First-principles data

We ran r2SCAN+rVV10 on Cs2 Pa1 Se6 Y2 (space group C2/m) and found that its field gradient Vzz (Cs) is -11.3 ×10²¹ V/m², its field gradient's asymmetry (Cs) is 0.04, its quadrupole coupling size (Cs) is 0.938 MHz, its highest NQR line (Cs) is 0.201 MHz, its field gradient Vzz (Y) is 1.47 ×10²¹ V/m² and its field gradient's asymmetry (Y) is 0.14. When Ca2 Rh1 (space group I4/mmm) is calculated with r2SCAN+rVV10, the states at the Fermi level per eV per atom of its element (Ca 3d) is 0.34 and the states at the Fermi level per eV per atom of its element (Rh 4d) is 0.23. When La1 Pd1 Sb2 (space group P4/nmm) is calculated with r2SCAN+rVV10, the states at the Fermi level is 0.68 per eV per atom. We ran r2SCAN+rVV10 on Pm1 Rb1 Te4 (space group P4/nbm) and found that its nearest neighbours (Te–Te) is 2.80 Å, its nearest neighbours (Pm–Te) is 3.26 Å and its nearest neighbours (Rb–Te) is 3.74 Å.